Computed values

At the RPBE//r2SCAN+rVV10 level, the etch step (*C)3Si• + HF(g) → (*C)3SiF + H(g) (the dangling bond taking F from HF) on 4H-SiC(0001):H (1 H per top Si) (lateral cell size: 0.98 nm²) (remark: r2SCAN+rVV10 missed its lab check on barriers; a lower path may exist; on the hexagonally stacked one of this polytype's two terraces; semilocal DFT tends to lower or remove radicals' barriers) shows an activation energy E$_a$ with respect to the adsorbed reactant state of 1.14 eV, a TS energy relative to isolated reactants of 1.07 eV and a reverse barrier height measured from the adsorbed product state of 1.01 eV.
At the r2SCAN+rVV10 on rescaled rev-vdW-DF2 geometries level, N at a subsurface interstitial site of Si-terminated NiSi$_2$(111) (weakest-bound N at 5.9 atoms/nm² (3/cell), most stable subsurface site at depth ≤ 2.58 Å, others still adsorbed) (remark: the same calculation in rev-vdW-DF2 missed its lab check on pure metals; the layer reconstructs the surface, and other reconstructions may be lower) shows a ΔE relative to on-surface N of 0.27 eV.